Calculated properties

Q: What does HSE give for the V_Si-P_Si complex in zircon (ZrSiO4) (remark: P_Si–v_Si(+1) can rearrange into a lower defect; the host may rearrange around P_Si–v_Si(+1); P_Si–v_Si can rearrange into a lower defect; another spin is within 0.1 eV)?
A: The total magnetization for charge state q = +1 is 2 μ_B.

Q: What does HSE give for the V_Zr-Ti_Zr complex in monoclinic zirconium oxide (remark: Ti_Zr–v_Zr can rearrange into a lower defect)?
A: The total magnetization for charge state q = -4 is 0 μ_B.